Task: estimate the result of a collision-limit estimate on ωB97M-V//PBE0-D3(BJ) for the gas-phase reaction V(SiMe3)Cl3 → VCl3 + SiMe3 (remark: not checked against measurements).
Answer: log10 of an upper bound on the high-pressure rate constant in s⁻¹ (200 °C) 1.2, log10 of an upper bound on the high-pressure rate constant in s⁻¹ (300 °C) 4.4 and log10 of an upper bound on the high-pressure rate constant in s⁻¹ (400 °C) 6.6

Q: What does a collision-limit estimate on ωB97M-V//PBE0-D3(BJ) give for the gas-phase reaction Ni(OAc)2 → Ni(OAc) + OAc (remark: not checked against measurements; a ground state's spin is unsure)?
A: The log10 of an upper bound on the high-pressure rate constant in s⁻¹ (200 °C) is -26.6, the log10 of an upper bound on the high-pressure rate constant in s⁻¹ (300 °C) is -18.7 and the log10 of an upper bound on the high-pressure rate constant in s⁻¹ (400 °C) is -13.1.

Q: What does a collision-limit estimate on r2SCAN-D4//PBE0-D3(BJ) give for the gas-phase reaction LaCp2(NH2) → LaCp2 + NH2 (remark: not checked against measurements)?
A: The log10 of an upper bound on the high-pressure rate constant in s⁻¹ (200 °C) is -23.4, the log10 of an upper bound on the high-pressure rate constant in s⁻¹ (300 °C) is -16.2 and the log10 of an upper bound on the high-pressure rate constant in s⁻¹ (400 °C) is -11.2.

Task: estimate the result of a collision-limit estimate on ωB97M-V//PBE0-D3(BJ) for the gas-phase reaction [RhCl(PF3)2]2 → 2 RhCl(PF3)2 (remark: not checked against measurements).
Answer: log10 of an upper bound on the high-pressure rate constant in s⁻¹ (200 °C) -6.9, log10 of an upper bound on the high-pressure rate constant in s⁻¹ (300 °C) -2.0 and log10 of an upper bound on the high-pressure rate constant in s⁻¹ (400 °C) 1.4

Task: estimate the result of a collision-limit estimate on r2SCAN-D4//PBE0-D3(BJ) for the gas-phase reaction Ru(C2H4)(CO)4 → Ru(CO)4 + C2H4 (remark: not checked against measurements).
Answer: log10 of an upper bound on the high-pressure rate constant in s⁻¹ (200 °C) 5.2, log10 of an upper bound on the high-pressure rate constant in s⁻¹ (300 °C) 7.6 and log10 of an upper bound on the high-pressure rate constant in s⁻¹ (400 °C) 9.2

Task: estimate the result of a collision-limit estimate on r2SCAN-D4//PBE0-D3(BJ) for the gas-phase reaction WCp2H2 → WCpH2 + Cp (remark: not checked against measurements; a ground state's spin is unsure).
Answer: log10 of an upper bound on the high-pressure rate constant in s⁻¹ (200 °C) -32.8, log10 of an upper bound on the high-pressure rate constant in s⁻¹ (300 °C) -23.0 and log10 of an upper bound on the high-pressure rate constant in s⁻¹ (400 °C) -16.1

Task: estimate the result of a collision-limit estimate on CCSD(T)//PBE0-D3(BJ) for the gas-phase reaction Zn(Me-amd)2 → Zn(Me-amd) + Me-amd (Me-amd: N,N'-dimethylacetamidinato) (remark: not checked against measurements; the program warned about an electronic state).
Answer: log10 of an upper bound on the high-pressure rate constant in s⁻¹ (200 °C) -21.2, log10 of an upper bound on the high-pressure rate constant in s⁻¹ (300 °C) -13.9 and log10 of an upper bound on the high-pressure rate constant in s⁻¹ (400 °C) -8.7

Q: What does a collision-limit estimate on CCSD(T)//PBE0-D3(BJ) give for the gas-phase reaction Ta(NMe2)2 → Ta(NMe2) + NMe2 (remark: not checked against measurements; the program warned about an electronic state)?
A: The log10 of an upper bound on the high-pressure rate constant in s⁻¹ (200 °C) is -25.1 and the log10 of an upper bound on the high-pressure rate constant in s⁻¹ (300 °C) is -17.3.

Task: estimate the result of a collision-limit estimate on ωB97M(2)//PBE0-D3(BJ) for the gas-phase reaction Ti(NiPr2)(OMe)3 → Ti(OMe)3 + NiPr2 (remark: not checked against measurements).
Answer: log10 of an upper bound on the high-pressure rate constant in s⁻¹ (200 °C) -12.2, log10 of an upper bound on the high-pressure rate constant in s⁻¹ (300 °C) -6.4 and log10 of an upper bound on the high-pressure rate constant in s⁻¹ (400 °C) -2.4

Task: estimate the result of a collision-limit estimate on r2SCAN-D4//PBE0-D3(BJ) for the gas-phase reaction Mo(CO)5(PH3) → Mo(CO)5 + PH3 (remark: not checked against measurements).
Answer: log10 of an upper bound on the high-pressure rate constant in s⁻¹ (200 °C) 2.4, log10 of an upper bound on the high-pressure rate constant in s⁻¹ (300 °C) 5.1 and log10 of an upper bound on the high-pressure rate constant in s⁻¹ (400 °C) 6.9

Task: estimate the result of a collision-limit estimate on PBE0-D3(BJ) for the gas-phase reaction AlMeCl2 → AlMeCl + Cl (remark: not checked against measurements).
Answer: log10 of an upper bound on the high-pressure rate constant in s⁻¹ (200 °C) -36.8, log10 of an upper bound on the high-pressure rate constant in s⁻¹ (300 °C) -27.5 and log10 of an upper bound on the high-pressure rate constant in s⁻¹ (400 °C) -20.9

Q: What does a collision-limit estimate on PBE0-D3(BJ) give for the gas-phase reaction Ir(C5Me5)(C2H4)2 → Ir(C2H4)2 + C5Me5 (remark: not checked against measurements)?
A: The log10 of an upper bound on the high-pressure rate constant in s⁻¹ (200 °C) is -18.4, the log10 of an upper bound on the high-pressure rate constant in s⁻¹ (300 °C) is -11.6 and the log10 of an upper bound on the high-pressure rate constant in s⁻¹ (400 °C) is -6.9.